Calculated properties

At the HSE06 level, thenardite-type Cd2SiO4 shows a calculated smallest direct band-gap energy E_g,dir of 3.32 eV.